crystal & symmetry & theory & remark & result \\
\hline
rhombohedral NaRhO$_{2}$(10$\bar{1}$4)/tetragonal SnO$_{2}$(100) interface & - & r²SCAN+rVV10 & - & interface separation energy 1.38 J m⁻²; shortest interfacial contact distance 1.98 Å; interface dipole (ID) -2.23 eV \\
C15 LuIr$_{2}$(110) on top of pyrochlore La$_{2}$Zr$_{2}$O$_{7}$(110) & - & r²SCAN+rVV10 with HSE06 band edges & this method failed a lab check: a barrier's change between two metals on one substrate & n-SBH 1.94 eV; p-SBH 3.61 eV \\
rhombohedral PrAlO$_{3}$(11$\bar{2}$0)/cubic SrTiO$_{3}$(110) stack, fit 2 & - & r²SCAN+rVV10 with HSE06 band edges & 4f levels left out & valence band lineup (PrAlO$_{3}$ measured from SrTiO$_{3}$) -0.198 eV; conduction band lineup (PrAlO$_{3}$ measured from SrTiO$_{3}$) 1.91 eV \\
tetragonal TiAl(001)/tetragonal Cr$_{5}$B$_{3}$(101) interface & - & r²SCAN+rVV10 & - & interface separation energy 6.33 J m⁻²; shortest interfacial contact distance 2.26 Å; contact potential difference (CPD) -0.242 eV \\
interface of β-(In$_{0.125}$Ga$_{0.875}$)$_{2}$O$_{3}$ with β-(Al$_{0.625}$Ga$_{0.375}$)$_{2}$O$_{3}$ on β-Al$_{0.25}$Ga$_{1.75}$O$_{3}$($\bar{2}$01) & - & a dielectric-dependent hybrid with spin–orbit coupling & this method failed a lab check: barrier for holes & valence band lineup (β-(In0.125Ga0.875)2O3 measured from β-(Al0.625Ga0.375)2O3) 0.455 eV \\
cubic BaMoO$_{3}$ & - & r²SCAN & - & misfit strain for the best symmetry-preserving match to SrTiO$_{3}$(001) 3.6 %; MCIA on SrTiO$_{3}$(001) (mismatch ≤ 2%) 153 Å²; lattice mismatch strain with SrTiO$_{3}$(001) for the best simple match that retains symmetry 3.65 %; epitaxial strain on SrTiO$_{3}$(001) (best simple match) 3.6 % \\
Fm-3m Ag(111) on P-3m1 ZrS2(0001) & - & r²SCAN+rVV10 & - & shortest interfacial contact distance 2.62 Å; interface dipole (ID) -0.709 eV \\
orthorhombic TlAgTe(001)/cubic GaN(110) stack & - & r²SCAN+rVV10 with HSE06 band edges & - & valence band lineup (TlAgTe measured from GaN) 1.84 eV; conduction band lineup (TlAgTe measured from GaN) -0.282 eV \\
hexagonal YCuO$_{2}$(10$\bar{1}$0)/monoclinic Gd$_{3}$BiO$_{3}$(001) stack & - & r²SCAN+rVV10 with HSE06 band edges & 4f levels left out & valence band lineup (YCuO$_{2}$ measured from Gd$_{3}$BiO$_{3}$) -2.89 eV; conduction band lineup (YCuO$_{2}$ measured from Gd$_{3}$BiO$_{3}$) 0.417 eV \\
rhombohedral PtTe(0001) on top of corundum-type Mg$_{4}$Nb$_{2}$O$_{9}$(0001) & - & r²SCAN+rVV10 with HSE06 band edges & this method failed a lab check: a barrier's change between two metals on one substrate & n-SBH 3.08 eV; p-SBH 2.16 eV \\
fcc Al(100)/orthorhombic InBr(010) interface & - & r²SCAN+rVV10 & this method failed a lab check: work of separation & interface separation energy 0.442 J m⁻² \\
interface of InGaAs (In fraction 0.6875) with CdSSe (Se fraction 0.625) on InP(110) & - & HSE06 with spin–orbit coupling & this method failed a lab check: barrier for electrons & conduction band lineup (CdS$_{0.375}$Se$_{0.625}$ measured from In$_{0.6875}$Ga$_{0.3125}$As) 0.0877 eV \\
P42/n Nb3Si(110) on Pm-3m ScAl3(110), fit 2 & - & r²SCAN+rVV10 & - & interface separation energy 3.50 J m⁻²; shortest interfacial contact distance 2.54 Å; contact potential difference (CPD) 0.570 eV \\
Ni alloyed with P (T = 600 K) & - & r²SCAN & - & ΔG$_{seg}$ at grain boundaries -1.03 eV; minimum segregation energy -1.19 eV; solute misfit volume -0.726 Å³ \\
interface of AlN with InAlN (In fraction 0.0625) on Al$_{0.5625}$Ga$_{0.4375}$N(0001) & - & HSE06 with spin–orbit coupling & - & conduction band lineup (In$_{0.0625}$Al$_{0.9375}$N measured from AlN) -0.449 eV; calculated bandgap of AlN 5.39 eV; calculated bandgap of In$_{0.0625}$Al$_{0.9375}$N 4.94 eV \\
monoclinic XeF$_{4}$(10$\bar{2}$)/tetragonal SnO$_{2}$(100) stack & - & r²SCAN+rVV10 with HSE06 band edges & - & valence band lineup (XeF$_{4}$ measured from SnO$_{2}$) -0.434 eV; conduction band lineup (XeF$_{4}$ measured from SnO$_{2}$) 1.36 eV \\
WSTe on Mo0.25W0.75Se2 & - & HSE06 with r²SCAN's spin-orbit shift & - & calculated bandgap of Mo$_{0.25}$W$_{0.75}$Se$_{2}$ 1.74 eV; calculated bandgap of WSTe 1.65 eV \\
hexagonal V$_{2}$AlC(0001)/cubic BaO(100) interface & - & r²SCAN+rVV10 & this method failed a lab check: work of separation & interface separation energy 1.09 J m⁻² \\
bcc Ta(100)/cubic CaSe(100) interface & - & r²SCAN+rVV10 & this method failed a lab check: work of separation & interface separation energy 1.09 J m⁻² \\
Ir3Be on amorphous SiO2 & - & r²SCAN with HSE06 band edges & a learned potential made the glass; doubtful & p-SBH 4.64 eV \\
tetragonal NaMgAs(001)/tetragonal InGaSb$_{2}$(001) [zincblende (100)] stack & - & r²SCAN+rVV10 with HSE06 band edges & - & valence band lineup (NaMgAs measured from InGaSb$_{2}$) -1.09 eV; conduction band lineup (NaMgAs measured from InGaSb$_{2}$) 0.556 eV \\
Pm-3m CoGa(110) on Cmcm HfSi2(021) & - & r²SCAN+rVV10 & - & interface separation energy 2.94 J m⁻²; shortest interfacial contact distance 2.12 Å; contact potential difference (CPD) 0.139 eV \\
cubic BaZrO$_{3}$(100)/cubic GeTe(100) stack & - & r²SCAN+rVV10 with HSE06 band edges & - & valence band lineup (BaZrO$_{3}$ measured from GeTe) -1.79 eV; conduction band lineup (BaZrO$_{3}$ measured from GeTe) 2.61 eV \\
scheelite-type SrZnF$_{4}$(001)/tetragonal ZrO$_{2}$(100) stack & - & r²SCAN+rVV10 with HSE06 band edges & - & valence band lineup (SrZnF$_{4}$ measured from ZrO$_{2}$) -2.85 eV; conduction band lineup (SrZnF$_{4}$ measured from ZrO$_{2}$) -0.887 eV \\
tetragonal BaNb$_{4}$O$_{6}$(001)/cubic TaN(100) interface, fit 2 & - & r²SCAN+rVV10 & - & interface separation energy 1.42 J m⁻²; shortest interfacial contact distance 2.22 Å; contact potential difference (CPD) -0.0274 eV \\
CdZnTe$_{2}$(001)/TiN interface & - & r²SCAN with HSE06 band edges & this method failed a lab check: a barrier's change between two contacts on one III–V crystal; this method failed a lab check: a barrier's change between two nitrides or other such compounds on Si or Ge & n-SBH 0.584 eV; p-SBH 0.893 eV \\
rhombohedral GeTe(11$\bar{2}$0)/rhombohedral RbErS$_{2}$(10$\bar{1}$4) interface & - & r²SCAN+rVV10 & - & interface separation energy 0.460 J m⁻²; shortest interfacial contact distance 2.50 Å; interface dipole (ID) 1.33 eV \\
tetragonal Ni$_{3}$P(100)/tetragonal AlInP$_{2}$(100) [zincblende (110)] interface & - & r²SCAN+rVV10 & - & shortest interfacial contact distance 2.14 Å; interface dipole (ID) -0.160 eV \\
Hf$_{2}$NiGa$_{3}$ & Cm & r²SCAN & - & V/N 16.1 A^3/atom \\
hexagonal Re(0001) on top of ε-ZnO$_{2}$H$_{2}$(010) & - & r²SCAN+rVV10 with HSE06 band edges & this method failed a lab check: a barrier's change between two metals on one substrate & n-SBH 1.54 eV; p-SBH 3.38 eV \\
L21 Co$_{2}$FeAl(111)/hexagonal TlInS$_{2}$(0001) interface & - & r²SCAN+rVV10 & this method failed a lab check: work of separation & interface separation energy 1.36 J m⁻² \\
1T'-MoTe$_{2}$(001)/zircon-type CaCrO$_{4}$(100) interface & - & r²SCAN+rVV10 & this method failed a lab check: work of separation & interface separation energy 0.350 J m⁻² \\